Simulation summary

Formula	Symmetry	Functional	in-plane ρλ product [10⁻¹⁶ Ω m²]	ρλ along the c-axis [10⁻¹⁶ Ω m²]
Ni3Si	I4/mmm	r²SCAN	12.48	5.215